Simulation summary

r2SCAN predicts that TiSiO4 (titanium orthosilicate) (I4_1md, #109) (remark: doubtful: the cell and its end members may not have kept one structure) has an excess enthalpy over a mechanical mixture of P42/mnm TiO2 and P42/mnm SiO2 of 86.30 meV/atom.